Ti(cyclo[CCHCHCHCHCH])(C6H6) adsorbed on Si-terminated C54-TiSi2(111) was studied in rev-vdW-DF2, where its shortest Ti–Si bond length between adsorbate and surface equals 2.69 Å, its shortest bond from adsorbate Ti to surface Ti equals 2.70 Å, its shortest C–Si bond length between adsorbate and surface equals 1.96 Å, its max. Ti-C bond length (adsorbate) equals 2.54 Å and its longest intra-adsorbate C-C bond length equals 1.43 Å.